First-principles data

Crystal  Case  Functional  Remark  Fermi-referenced Cu 2p3/2 XPS binding energy calibrated to a single measured peak [eV]  Copper 2p3/2 core-electron binding energy shift (ΔCEBE) from the same level in the substrate [eV]
adsorbate-free Cu (111) facet  surface Cu atom (bonded to 9 Cu, and to S of the adsorbate; 0.1 Å above the adsorbate-free surface's top heavy atom) beside intact adsorbed BuSH, surface coverage 1.14 nm⁻²  PBEsol ΔSCF on r2SCAN+rVV10 geometries  its lab check passed, but had no case like this  932.79  -0.02